Calculated properties

crystal	case	theory	remark	result
gaseous HfCpF3	name: (cyclopentadienyl)trifluorohafnium	r2SCAN-D4//ωB97X-D3(BJ)	not checked against measurements	vertical IE 9.66 eV; adiabatic ionization potential 9.16 eV
isolated S⁰–Zn⁰ atom pair	lowest electronic state found, head-on collision, by centre-of-mass energy	scalar-relativistic ωB97M-V	not checked against measurements	r_min at 1000 eV 0.4881 Å; r_min at 3000 eV 0.3251 Å
CoCp2 adsorbed on hydroxylated monoclinic HfO2(-111), with 2.3 terminal OH, 2.3 bridging OH and 2.3 H2O per nm²	coverage 0.76 per nm², intact	r2SCAN+rVV10	-	shortest C-Hf bond length between adsorbate and surface 2.82 Å; largest Co-C bond length change upon adsorption 0.100 Å; largest adsorption-induced change in C-C bond length 0.028 Å
the reaction CH3N(CH)CH2* → CH3N(CH)CH* + H* on Mo(110)	-	rev-vdW-DF2	not checked against measurements	reaction energy with each species adsorbed separately -0.37 eV
(110) face of silicon capped with hydrogen atoms	reaction H* + H* → H2(g) (recombinative desorption) at two bonded surface atoms (Ge-H and Ge-H), 1.25 nm² cell	transition-state theory on rev-vdW-DF2//r2SCAN+rVV10	r2SCAN+rVV10 missed its lab check on barriers; a higher saddle may lie on the way; other bonds change too; the surface rearranged as it relaxed	log10(k/s⁻¹) at 400 °C -2.5; log10(k/s⁻¹) at 600 °C 1.2; log10(k/s⁻¹) at 800 °C 3.6; log10(k/s⁻¹) at 1000 °C 5.2
Ca-substituted m-phase HfO₂ (P21/c) with a Ca cation fraction of 9.38% and a compensating O-vacancy fraction of 4.69%	stress-free, one quasi-random Hf29Ca3O61 cell	DFT-PBEsol	not checked against measurements	mean high-frequency relative permittivity 4.74
the reaction HN(CH3)2* → N(CH3)2* + H* on Al/Ir-terminated IrAl(110)	-	rev-vdW-DF2	not checked against measurements	reaction energy with each species adsorbed separately 0.04 eV
silanol-terminated SiO₂ (α-cristobalite, (101) face) with 4.9 single ≡Si–OH sites per nm²	Ga atom (in C6H19GaHfN3O2; bonded to 2 O, and to 2 O of the surface) of the adsorbed product of the step Ga-O-H* + Hf(NMe2)4 → Ga-O-Hf(NMe2)3* + HNMe2 (earlier: GaMe3 binds at O-H and loses Me as CH4, then H2O replaces the grafted group's Me with OH, releasing CH4 (twice)), coverage 0.61 per nm²	HSE06 ΔSCF on r2SCAN+rVV10 geometries	not checked against measurements; the product may have lower forms	Ga 2p3/2 core-level shift (CLS) from gallium coordinated to 3 C in an isolated GaMe3 molecule 0.69 eV